bare W(110) surface, reaction Mo(PhEt)2 → C16H19Mo* + H* (by C-H scission; Mo(PhEt)2 = bis(ethylbenzene)molybdenum) at a full inhibitor layer of (dimethylamino)trimethylsilane (bound by SiMe3(NMe2) → SiC5H14N* + ½ H2; 2.0 per nm²), less one molecule per cell,, 1.48 nm² cell by optB88-vdW//r2SCAN+rVV10 (remark: not checked against measurements; a structure isn't fully relaxed) -> apparent activation energy relative to the separated reactants -1.87 eV, change in transition-state energy due to the inhibitor (inhibited − uninhibited, most favorable site on each) 1.02 eV, ΔEr for forming the adsorbed products from the non-interacting reactants -2.79 eV
amorphous SiO2 with 4.1 OH per nm², reaction O-[C4H12NSi]* + Ru(EtCp)(NC4H4) → O-Ru(NC4H4)* + [C4H12NSi]EtCp (Ru(EtCp)(NC4H4) = (ethylcyclopentadienyl)(pyrrolyl)ruthenium) at a full inhibitor layer of bis(dimethylamino)dimethylsilane (bound by SiMe2(NMe2)2 + H* → SiC4H12N* + C2H7N; 2.1 per nm²), less one molecule per cell,, 1.45 nm² cell by ωB97M-V//r2SCAN+rVV10 (remark: not checked against measurements; from a constrained structure, not a true saddle; one patch of a glass that a learned potential made; the reference layer relaxed to a lower form; the slab has a lower form) -> apparent activation energy relative to the separated reactants 3.97 eV, reaction barrier from the adsorbed state 5.06 eV
amorphous Si3N4 film surface with NH2 and NH site densities of 4.3 and 4.3 nm⁻², respectively, reaction [C5HF6O2]* + Hf(NMe2)4 → NMe2* + [C5HF6O2]Hf(NMe2)3 (Hf(NMe2)4 = tetrakis(dimethylamido)hafnium) at a full inhibitor layer of hexafluoroacetylacetone (enol) (bound by Hhfac + NH2* → C5HO2F6* + NH3; 1.7 per nm²), 1.16 nm² cell by r2SCAN+rVV10 (remark: not checked against measurements; its edge-sharing tetrahedra may be unusually reactive; one patch of a glass that a learned potential made; the slab has a lower form) -> apparent activation energy relative to the separated reactants 1.23 eV, reaction barrier from the adsorbed state 1.99 eV, ΔEr for forming the adsorbed products from the non-interacting reactants -2.06 eV, reaction energy to the fully separated products, referenced to the separated reactants -0.95 eV
a-Al2O3 (7.2 OH/nm²), reaction [C8H17S]* + Mo(CO)6 → [C8H17S]Mo(CO)5* + CO at a full inhibitor layer of 1-octanethiol (bound by OctSH + OH* → C8H17S* + H2O; 4.5 per nm²), 1.11 nm² cell by r2SCAN+rVV10 (remark: not checked against measurements; a higher saddle may lie on the way; an unconfirmed saddle; one patch of a glass that a learned potential made; the slab has a lower form) -> apparent activation energy relative to the separated reactants 1.99 eV, reaction barrier from the adsorbed state 2.44 eV
bare Ru(0001) surface, reaction MoCl5 → MoCl4* + Cl* at a full inhibitor layer of butanal (bound by butanal → C4H7O* + ½ H2; 3.8 per nm²), less one molecule per cell,, 1.57 nm² cell by optB88-vdW//r2SCAN+rVV10 (remark: not checked against measurements; from a constrained structure, not a true saddle; the inhibitors move aside, over an unknown barrier) -> apparent activation energy relative to the separated reactants -3.54 eV, reaction barrier from the adsorbed state 0.18 eV, change in transition-state energy due to the inhibitor (inhibited − uninhibited, most favorable site on each) 1.41 eV